Pd₂Al₃ (space group P3̄m1), Al_Pd
functional: PBEsol + defect scattering theory
remark: not checked against measurements
isotropic average of the dilute-limit defect resistivity per at.%: 7.44 μΩ cm per at.%